First-principles data

- LaPtAs (space group #109): TM density of states within about 0.2 eV of the Fermi energy 0.504 states/eV per atom
- Mg2NiSi (space group #194), (11-20) slab, 10.2 Å film: HSE06 (remark: doubtful) density of states within about 0.2 eV of the Fermi energy 0.202 states/eV per atom
- Ti5PdSb2 (space group #140), (1 0 1) slab, 11.5 Å film: SG4 density of states within about 0.2 eV of the Fermi energy 1.316 states/eV per atom
- CuInSn (space group #216): GAM density of states within about 0.2 eV of the Fermi energy 0.358 states/eV per atom, average Fermi velocity 11.54 10⁵ m/s
- BaAuO2 (space group #194), (11-20) slab, 10.5 Å film: GGA-PBEsol (remark: doubtful: a missing or small moment may come from starting with too little spin, or none) density of states within about 0.2 eV of the Fermi energy 1.553 states/eV per atom
- Hf3RhCu2 (space group P4/mmm): r²SCAN density of states within about 0.2 eV of the Fermi energy 1.011 states/eV per atom
- Mg5TiIr6, (001) surface slab, about 13 Å thick ({110} on the underlying cubic axes), with Cd for the outermost Mg: SOGGA density of states within about 0.2 eV of the Fermi energy 0.531 states/eV per atom
- TaVMo, (100) surface slab, about 8 Å thick (on the ordered crystal's own axes), with Nb for the outermost V: vdW-DF-cx density of states within about 0.2 eV of the Fermi energy 0.878 states/eV per atom
- Ag2Al (space group #12): r²SCAN density of states within about 0.2 eV of the Fermi energy 0.265 states/eV per atom
- RhPd5 (space group Cmmm), (010) surface, 11.6 Å film: r2SCAN+D3(BJ)-ATM density of states within about 0.2 eV of the Fermi energy 1.906 states/eV per atom
- Ru3NiAl6 (space group Amm2), (010) surface, 8.6 Å film: HSE06 density of states within about 0.2 eV of the Fermi energy 0.310 states/eV per atom
- BaSrIn (space group #216), (1 1 0) slab, 8.6 Å film: HSE06 density of states within about 0.2 eV of the Fermi energy 1.267 states/eV per atom
- La2IrPd (space group Amm2), (010) surface, 7.9 Å film: optB88-vdW density of states within about 0.2 eV of the Fermi energy 0.750 states/eV per atom
- RhPd (space group #156), (11-20) slab, 8.1 Å film: HSE06 density of states within about 0.2 eV of the Fermi energy 0.869 states/eV per atom
- Ti2CoNi2Si4 (space group #156): BEEF-vdW density of states within about 0.2 eV of the Fermi energy 0.325 states/eV per atom
- NiB (space group I41/amd), (110) surface, 5.2 Å film: HSEsol density of states within about 0.2 eV of the Fermi energy 0.219 states/eV per atom
- Heusler YCu2In: r2SCAN+SOC density of states within about 0.2 eV of the Fermi energy 0.332 states/eV per atom, average Fermi velocity 7.141 10⁵ m/s
- BaScIrO6 (space group P312): HSE06 density of states within about 0.2 eV of the Fermi energy 0.303 states/eV per atom, spin polarization near the Fermi level 100 %, largest atomic spin magnetic moment 0.991 μB
- ScTi2Ga4 (space group #139), (1 0 1) slab, 12.5 Å film: r2SCAN+SOC density of states within about 0.2 eV of the Fermi energy 0.856 states/eV per atom
- DyNi2P2 (space group #139): HISS density of states within about 0.2 eV of the Fermi energy 0.195 states/eV per atom, spin polarization near the Fermi level 2.87 %, largest atomic spin magnetic moment 5.032 μB
- Ta8Au (space group #139), (0 0 1) slab, 3.4 Å film: HISS density of states within about 0.2 eV of the Fermi energy 0.794 states/eV per atom
- ScIrAl2, (001) surface slab, about 14 Å thick (on the ordered crystal's own axes), with Ga for the outermost Al: HSE06 density of states within about 0.2 eV of the Fermi energy 0.414 states/eV per atom
- Ti2Sn (space group #194), (10-10) slab, 12.2 Å film: r²SCAN (remark: doubtful) density of states within about 0.2 eV of the Fermi energy 0.934 states/eV per atom
- HfZrMoIr (space group #216), (1 1 0) slab, 4.6 Å film: HSE06 density of states within about 0.2 eV of the Fermi energy 0.785 states/eV per atom
- WPd3 (space group #139), (1 0 0) slab, 3.8 Å film: r²SCAN (remark: doubtful) density of states within about 0.2 eV of the Fermi energy 0.985 states/eV per atom
- Ti2CrZn (space group #123), (1 1 0) slab, 10.8 Å film: GGA-PBEsol density of states within about 0.2 eV of the Fermi energy 1.254 states/eV per atom
- BaNi2Ga2 (space group #139), (1 0 0) slab, 8.3 Å film: GGA-PBEsol density of states within about 0.2 eV of the Fermi energy 0.605 states/eV per atom
- Sc4Ag2ZnGa (space group #166), (11-20) slab, 11.8 Å film: LDA density of states within about 0.2 eV of the Fermi energy 1.052 states/eV per atom
- Ta2W (space group #164): r²SCAN density of states within about 0.2 eV of the Fermi energy 0.910 states/eV per atom, average Fermi velocity 4.752 10⁵ m/s
- SrPdIn (space group #189): LDA (remark: doubtful) density of states within about 0.2 eV of the Fermi energy 0.542 states/eV per atom
- Sr2Pd2Ga, (100) film, about 10 Å thick (on the ordered crystal's own axes): HSE06 density of states within about 0.2 eV of the Fermi energy 0.406 states/eV per atom
- YPt2Sn, (10-10) surface slab, about 12 Å thick, with Au for the outermost Pt: optPBE-vdW density of states within about 0.2 eV of the Fermi energy 0.492 states/eV per atom